Computed values

- SbN2F5 (space group Immm, orthorhombic): PBEsol+D3 (remark: doubtful: it relaxed to a cell whose proportions differ from the given one's by over 8%) volume per atom 15.0 Å³ per atom
- PdNiCuSi (space group I-4m2, tetragonal): MACE-MPA-0 (machine-learned potential) volume per atom 12.3 Å³ per atom
- CaAlNbIr2 (space group I-4m2, tetragonal): r2SCAN-L volume per atom 19.4 Å³ per atom
- Pb5S4Te (space group R-3m, rhombohedral): HSE06 volume per atom 28.0 Å³ per atom